the gas-phase reaction MoOBr4 + NH3 → MoOBr3(NH2) + HBr; CCSD(T)//PBE0-D3(BJ) (remark: not checked against measurements); reaction enthalpy ΔHr at T = 298 K 14.0 kJ mol⁻¹
adsorbate-free amorphous HfO₂, reaction Hf(CF3COO)4* + 4 H* (on O) → Hf vacancy holding 4 H + Hf(CF3COO)4(g) at a top Hf atom (originally bonded to 5 O), A = 1.19 nm² per surface cell; RPBE//r2SCAN+rVV10 (remark: not checked against measurements; a state may be metastable; crowded by its periodic images; one patch of a glass that a learned potential made); desorption energy (E_des) of the etch product 0.48 eV
freestanding (001)-oriented ZrO₂ thin film 4 cation layers thick, cut from the ferroelectric orthorhombic Pca2_1 phase, P ∥ c, 2 H₂O(ads) per face and 1 H⁺ transferred (+ face → − face) per 27 Å² cell; LDA on r2SCAN+rVV10 geometries (remark: not checked against measurements); γ_surf (mean of both faces, relative to the crystal and free H2O at 0 K) -0.6 J/m²; E_rel w.r.t. monoclinic P21/c bulk and H₂O(g) at 0 K -211.5 meV per cation; ΔE_bulk of the parent phase relative to the m-phase (P21/c) 40.1 meV per cation
monolayer ZrSe2 on a polar monolayer of α-In2Se3-type In2S3, 1×1 on 1×1 cells, the polar layer strained to fit, the polar layer's dipole towards ZrSe2, which lies on its fourfold side; HSE06 on r2SCAN+rVV10 geometries (remark: not checked against measurements); VBO (ZrSe₂ − polar layer) -0.288 eV; ZrSe₂ VB edge position relative to E_vac below the polar layer -7.922 eV; ZrSe₂ conduction band edge position versus the vacuum level outside the polar layer's bottom surface -6.734 eV
beta-Si₃N₄, Si-on-N antisite defect neighboring the N vacancy, lowest-energy configuration for each charge state; DD-r2SCAN (remark: not checked against measurements); lowest principal value of the force dipole tensor at defect charge q = 0 (positive when it dilates the crystal) -2.7 eV; intermediate eigenvalue of the elastic dipole tensor in charge state 0 (positive for lattice expansion) 23.1 eV; largest principal value of the elastic dipole tensor in charge state 0 (positive for lattice expansion) 39.0 eV
nitrogen incorporated in place of oxygen in a low-density amorphous InGaZnO₄ network (mass density 5.53 g/cm³), at an O site with original In–O bond lengths of 2.13, 2.16, 2.22 and 2.34 Å; DFT (r2SCAN) (remark: a learned potential made the glass; not checked against measurements, and a related check on crystals missed; one site in one model); (+1/-1) CTL above the VBM 0.53 eV
Si4O5N2 on Si(001), N atom (bonded to 3 Si at 1.70 to 1.73 Å; 6.1 Å from the defect's centre; 1.9 Å into the amorphous Si4O5N2 from the interface) at a Si vacancy (charge -1; spin moment 1 μB; 1.8 Å into the Si from the interface) in a stack; r2SCAN ΔSCF on HSE06 geometries (remark: atoms' shifts narrowly missed their lab check; one small model of the interface; the mean of any spin-split line); N 1s core-level shift relative to the same atom in the defect-free structure -0.18 eV
a-InGaZnO (In:Ga:Zn = 2:1:1), O atom (of those within 4 Å) whose 1s level changes most at an O vacancy (charge 0); r2SCAN with a full core hole (remark: such values missed their lab check; a learned potential made the glass; some sites may ionize in a larger cell; some sites include a lasting rearrangement of the glass); O K-edge XAS leading-edge position at a cross section of 0.25 Mb, averaged across 16 absorbing sites, with 1 eV broadening and energies calibrated to the measured ZnO peak 531.40 eV; lower end of the range of oxygen K-edge onsets across 16 sites (defined at 0.25 Mb, 1 eV spectral broadening, energy axis calibrated with the measured ZnO peak) 530.51 eV; 16-site maximum of the O K-shell photoabsorption threshold Eth (0.25 Mb crossing, 1 eV smearing, calibrated to the experimental ZnO peak position) 532.10 eV; 1σ spread in the O K-edge onset energy across 16 sites 0.39 eV; O K-edge XANES onset at 0.25 Mb (mean of the 3 sites with 2 In and 1 Ga nearest neighbours, broadened by 1 eV, energy scale aligned to the measured ZnO peak) 531.64 eV; O K-edge XANES onset at 0.25 Mb (mean of the 4 sites with 2 In and 1 Zn nearest neighbours, broadened by 1 eV, energy scale aligned to the measured ZnO peak) 530.98 eV
a-MoO₃ with 4.1 OH/nm² (Mo native oxide model), reaction O-H* + Hf(NMe2)4 → O-Hf(NMe2)3* + HNMe2 (Hf(NMe2)4 = tetrakis(dimethylamido)hafnium) at a full inhibitor layer of aniline (bound by aniline + OH* → C6H6N* + H2O; 2.7 per nm²), lateral cell area 1.46 nm², under 10 Pa of gas; transition-state theory on optB88-vdW//r2SCAN+rVV10 (remark: not checked against measurements; a structure isn't fully relaxed; from a constrained structure, not a true saddle; its electronic state is in doubt; one patch of a glass that a learned potential made; with estimated vibrations); common logarithm of the net per-site reaction rate in s⁻¹ at 150 °C, competition from other reactions ignored -1.6; common logarithm of the net per-site reaction rate in s⁻¹ at 250 °C, competition from other reactions ignored 1.2; common logarithm of the net per-site reaction rate in s⁻¹ at 350 °C, competition from other reactions ignored 2.1
RuCpEt(CO)2 adsorbed on amorphous SiO2 with 4.1 F per nm², coverage 0.69 × 10¹⁴ cm⁻², molecular state; r2SCAN+rVV10 (remark: one small patch, and a learned potential made the glass; the surface is metastable, as it has a lower form); min. nonbonded d(H···O), H in adsorbate, O in surface 2.60 angstrom; largest Ru-C bond length change, adsorbed minus free molecule -0.013 angstrom
rutile MgF2 (P42/mnm), interstitial H; hybrid DFT (HSE06) (remark: the host's gap may be too narrow); (+1/-1) CTL above the VBM 6.78 eV; (+1/-1) CTL below the CBM 2.69 eV
baddeleyite-type TiO2, fully relaxed, space group P21/c; r2SCAN+rVV10 (remark: not checked against measurements; the baddeleyite-type cell is probably only metastable; the baddeleyite-type cell's phonons weren't tested); average Ti–ligand bond length 1.991 angstrom; effective coordination number (ECN) of titanium 6.5